{"formula": "BaLa₂Se₄", "sg": "Pnma", "xc": "r2SCAN+rVV10", "vibrational free energy (50 K) [meV/atom]": 20, "vibrational free energy (100 K) [meV/atom]": 14, "vibrational free energy (200 K) [meV/atom]": -13, "vibrational free energy (298 K) [meV/atom]": -51, "vibrational free energy (600 K) [meV/atom]": -213, "vibrational free energy (1000 K) [meV/atom]": -488}
{"formula": "Cs₂Cd(SeO₃)₂", "sg": "R3̄m", "xc": "r2SCAN", "vibrational free energy (50 K) [meV/atom]": 52, "vibrational free energy (100 K) [meV/atom]": 47, "vibrational free energy (200 K) [meV/atom]": 30, "vibrational free energy (298 K) [meV/atom]": 3, "vibrational free energy (600 K) [meV/atom]": -118, "vibrational free energy (1000 K) [meV/atom]": -333}
{"formula": "Ag₃VSe₃S", "sg": "R3m", "xc": "r2SCAN+rVV10", "vibrational free energy (50 K) [meV/atom]": 28, "vibrational free energy (100 K) [meV/atom]": 21, "vibrational free energy (200 K) [meV/atom]": -4, "vibrational free energy (298 K) [meV/atom]": -40, "vibrational free energy (600 K) [meV/atom]": -193, "vibrational free energy (1000 K) [meV/atom]": -455}
{"formula": "BaMnAsF", "sg": "P4/nmm", "xc": "r2SCAN", "vibrational free energy (50 K) [meV/atom]": 29, "vibrational free energy (100 K) [meV/atom]": 25, "vibrational free energy (200 K) [meV/atom]": 5, "vibrational free energy (298 K) [meV/atom]": -26, "vibrational free energy (600 K) [meV/atom]": -164, "vibrational free energy (1000 K) [meV/atom]": -406}
{"formula": "Sc₂O₂S", "sg": "P3̄m1", "xc": "r2SCAN", "vibrational free energy (50 K) [meV/atom]": 61, "vibrational free energy (100 K) [meV/atom]": 60, "vibrational free energy (200 K) [meV/atom]": 53, "vibrational free energy (298 K) [meV/atom]": 38, "vibrational free energy (600 K) [meV/atom]": -46, "vibrational free energy (1000 K) [meV/atom]": -214}
{"formula": "MgSc₂SnO₆", "sg": "R3", "xc": "r2SCAN", "vibrational free energy (50 K) [meV/atom]": 69, "vibrational free energy (100 K) [meV/atom]": 69, "vibrational free energy (200 K) [meV/atom]": 62, "vibrational free energy (298 K) [meV/atom]": 49, "vibrational free energy (600 K) [meV/atom]": -28, "vibrational free energy (1000 K) [meV/atom]": -185}
{"formula": "Au2O3", "sg": "Fdd2", "xc": "r2SCAN", "vibrational free energy (50 K) [meV/atom]": 65, "vibrational free energy (100 K) [meV/atom]": 63, "vibrational free energy (200 K) [meV/atom]": 52, "vibrational free energy (298 K) [meV/atom]": 33, "vibrational free energy (600 K) [meV/atom]": -59, "vibrational free energy (1000 K) [meV/atom]": -237}
{"formula": "Er₃NiAl₃Ge₂", "sg": "P6̄2m", "xc": "r2SCAN", "vibrational free energy (50 K) [meV/atom]": 32, "vibrational free energy (100 K) [meV/atom]": 29, "vibrational free energy (200 K) [meV/atom]": 11, "vibrational free energy (298 K) [meV/atom]": -18, "vibrational free energy (600 K) [meV/atom]": -148, "vibrational free energy (1000 K) [meV/atom]": -381}